- Cd₅S₂Se₂Te (No. 8), (010)-oriented surface, film thickness 6.4 Å: DFT-PBEsol surface energy per unit area 0.37 J/m2
- KLiZnTe2 (I-4m2), (100) surface, 4.3 Å film: DFT-HSE06 electron affinity 2.36 eV
- ε-Ti₂N, (101)-oriented surface, film thickness 7.7 Å: DFT-HSE06 near-Fermi-level density of states (DOS, window half-width ≈ 0.2 eV) 0.522 states/eV per atom
- TlRuOCl₄, neutral Cl vacancy in a sheet, 28 atoms per supercell, pure elements as reference: DFT-PBEsol energy of formation 1.44 eV
- Ba2Ca2SbBiS (I4mm): DFT-HSE06 E_f -1.50 eV per atom
- NbTaO₄ (No. 80), neutral O vacancy (site 4 of 4), 24 atoms per supercell, pure elements as reference: DFT-PBEsol energy of formation 6.01 eV
- BiTi₂Zr₂Sb (No. 107), (100)-oriented surface, film thickness 7.9 Å: DFT-r2SCAN avg. NN distance rNN 2.867 Å, film thickness measured between the outermost atomic centers 6.886 Å, smallest interatomic separation 2.693 Å
- Ga₄Cu₂YCa (No. 38): SevenNet-l3i5 (machine-learned potential) E_f -0.47 eV per atom
- B₄PAsSb₂ (No. 121), Bi dopant on a Sb site, substitution level 1/8: HSEsol calculated largest gap near EF 1.202 eV, calculated ε(lowest unoccupied) − ε(highest occupied) 1.202 eV
- TaZrN₃ (No. 62), (001)-oriented surface, film thickness 12.0 Å: DFT-HSE06 surface energy per unit area 2.98 J/m2
- SnIn2GeP4 (Fmm2), neutral In-on-Sn antisite, 32-atom cell, from the pure elements: SOGGA (remark: doubtful: it includes the strain energy of another functional's geometry) energy of formation -0.15 eV
- MoV₂Si (No. 131), neutral Si antisite on the vanadium site, supercell of 32 atoms: DFT-r2SCAN average outward displacement of the defect's nearest neighbors 0.022 Å, maximum host-atom displacement 0.073 Å